Computed values

Hf3WN6 (Cmc21)
functional: HSE06
theoretical E_g^dir: 3.003 eV

orthorhombic UPb2 (Cmmm)
functional: r²SCAN
theoretical energy gap: 0.00 eV

tetragonal AgIn8 (I4/mmm), 2 GPa
functional: PET-OMAD-S (machine-learned potential)
V/N: 23.3 Å3/atom

monoclinic HfS2Br2 (C2/m), +4.5% biaxial strain parallel to (001)
functional: HSE06+D3
remark: doubtful: two programs disagree under rev-vdW-DF2
E(ε) − E(0): 27.75 meV per atom

Mg3Nb2S8 (C2/m)
functional: SevenNet-l3i5 (machine-learned potential)
incompressibility: 51 GPa

hexagonal Sc3Pd2Sn4 (P-6)
functional: r²SCAN
D(E) averaged from about 0.2 eV below to about 0.2 eV above E_F: 0.662 states/eV per atom
elastic stiffness c11: 85.08 GPa
elastic stiffness c12: 135.7 GPa
elastic stiffness c13: 66.22 GPa
elastic stiffness c33: 122.2 GPa
elastic stiffness c44: 29.07 GPa

tetragonal Rb2Ga2PbSn (P4mm)
functional: r2SCAN+D3(BJ)
remark: doubtful
D(E) averaged from about 0.2 eV below to about 0.2 eV above E_F: 0.375 states/eV per atom

MnTe2 (R-3m), -0.8% biaxial strain in the (0001) plane
functional: r2SCAN+rVV10
D(E) averaged from about 0.2 eV below to about 0.2 eV above E_F: 0.421 states/eV per atom
spin polarisation of the electronic states near the Fermi level: 64.72 %
largest atomic spin magnetic moment: 3.644 Bohr magnetons
E(ε) − E(0): 0.790 meV per atom
average in-plane normal stress (+ tensile, − compressive): -0.579 GPa
measured: unstrained MnTe2 (cubic, Pa-3): ordered moment = 5 μB (for Mn, 4.2 K)

InBO3 (R-3c), on the lattice of FeBO3
functional: r²SCAN
harmonic mean of the directional hole effective masses: 1.311 m0

tetragonal RbMg4Bi3 (P4/mmm)
functional: HSE06
theoretical E_g^dir: 1.090 eV

tetragonal Pb3Zn2S5 (I-4m2)
functional: MACE-MPA-0 (machine-learned potential)
formation energy from the elements: -0.46 eV/atom

orthorhombic InAl4AsSb4 (Imm2), with the lattice vectors of GaAl4AsSb4
functional: optPBE-vdW
electron effective mass m*: 0.18 m0

Mo4Cr (I4/m)
functional: PET-OMat-S (machine-learned potential)
incompressibility: 240 GPa

trigonal CdZnSe2 (P3m1)
functional: PBEsol
electron effective mass m*: 0.07 m0

triclinic C14H8Hg2I4S6 (P-1), +2.25% biaxial strain parallel to (001)
functional: HSE06+D3
longest center-to-vertex distance in the Hg coordination polyhedron: 2.870 Å
ε_⊥ (normal to the (001) plane): -2.182 %

orthorhombic Zr5Tl (Cmmm), +1.6% biaxial strain parallel to (010)
functional: r²SCAN
a-axis length: 4.533 Å
lattice constant b: 13.62 Å
unit cell dimension c: 4.487 Å
crystallographic density D_x: 7.918 g/cm³
average nearest-neighbor distance ⟨d_NN⟩: 3.187 Å
shortest center-to-vertex distance in the Zr coordination polyhedron: 3.187 Å

trigonal ReW3S7Te (P3m1)
functional: r2SCAN+D3(BJ)+SOC
remark: doubtful
D(E) averaged from about 0.4 eV below to about 0.4 eV above E_F: 0.246 states/eV per atom
largest atomic spin magnetic moment: 0.511 Bohr magnetons

rhombohedral Sr2NaO2I (R-3m), with the lattice vectors of Sr2AgO2I
functional: GW (G₀W₀@r2SCAN)
theoretical energy gap: 3.34 eV

orthorhombic Ba3IrO5 (Immm)
functional: vdW-DF-C09
theoretical energy gap: 0.00 eV

Rh2Pt2Cu3 (C2/m)
functional: PBEsol
θ_D from elastic constants: 343.1 K

gamma-brass Au9In4, +3% biaxial strain parallel to (001)
functional: r²SCAN
crystallographic density D_x: 14.75 g/cm³
ε_⊥ (normal to the (001) plane): -3.610 %
measured: unstrained Au9In4 (Al4Cu9 type, P-43m): density = 15.6 g/cm³

In5N2As2Sb (R3m), +2% uniaxial strain along [0001]
functional: r²SCAN
a-axis length: 4.013 Å
unit cell dimension c: 52.24 Å
crystallographic density D_x: 5.974 g/cm³
average nearest-neighbor distance ⟨d_NN⟩: 2.389 Å
shortest center-to-vertex distance in the Sb coordination polyhedron: 2.768 Å
longest center-to-vertex distance in the Sb coordination polyhedron: 2.878 Å

hexagonal Co2Ag2GaSb (P-6m2)
functional: PBEsol+DMFT
largest screened d-shell local moment in the paramagnetic phase: 0.361 Bohr magnetons
maximum equal-time d-shell moment: 1.408 Bohr magnetons
m*/m_band: 1.579

monoclinic GaAlN2 (Cm), under biaxial strain of -2.4% in the (001) plane, other dimensions fixed
functional: PBEsol
harmonic mean of the directional hole effective masses: 0.630 m0
E(ε) − E(0): 19.46 meV per atom
average in-plane normal stress (+ tensile, − compressive): -12.30 GPa